DFT results

Rb2PdSe2 (space group Immm), neutral Se interstitial, 35-atom cell, from the pure elements / rev-vdW-DF2 (remark: doubtful: it includes the strain energy of another functional's geometry) / defect formation energy: 0.87 eV